Computed values

orthorhombic CaIn5 (#71) by r2SCAN -> elastic shear modulus 10.3 GPa, Young's modulus E 28.7 GPa, Poisson ratio (ν) 0.39, theoretical density 6.51 g/cc, bulk modulus 43.1 GPa, A_U 3.5
monoclinic LaYCo (#8) by r2SCAN -> elastic shear modulus 19.0 GPa, Young's modulus E 49.0 GPa, Poisson ratio (ν) 0.29, theoretical density 5.92 g/cc, bulk modulus 37.3 GPa, A_U 0.50
cubic BaGa4Sn12 (#204) by r2SCAN -> elastic shear modulus 11.6 GPa, Young's modulus E 32.3 GPa, Poisson ratio (ν) 0.39, theoretical density 6.50 g/cc, bulk modulus 49.1 GPa, A_U 2.0
Zn2Mn9O13 (P-1) by r²SCAN+U -> elastic shear modulus 40.1 GPa, Young's modulus E 108 GPa, Poisson ratio (ν) 0.35, theoretical density 4.98 g/cc, bulk modulus 95.3 GPa, A_U 2.6
Sc3RhSi3 (Pnma) by r2SCAN -> elastic shear modulus 81.6 GPa, Young's modulus E 202 GPa, Poisson ratio (ν) 0.23, theoretical density 4.47 g/cc, bulk modulus 127 GPa, A_U 0.10
Sr3In4Pb (Cmcm) by r2SCAN -> elastic shear modulus 24.6 GPa, Young's modulus E 60.4 GPa, Poisson ratio (ν) 0.23, theoretical density 6.10 g/cc, bulk modulus 36.6 GPa, A_U 0.05
tetragonal YMg2Pd5 (#139) by r2SCAN -> elastic shear modulus 50.4 GPa, Young's modulus E 133 GPa, Poisson ratio (ν) 0.32, theoretical density 8.45 g/cc, bulk modulus 120 GPa, A_U 0.58
orthorhombic BaNiGa2 (#63) by r2SCAN -> elastic shear modulus 28.5 GPa, Young's modulus E 73.7 GPa, Poisson ratio (ν) 0.29, theoretical density 6.35 g/cc, bulk modulus 57.5 GPa, A_U 0.72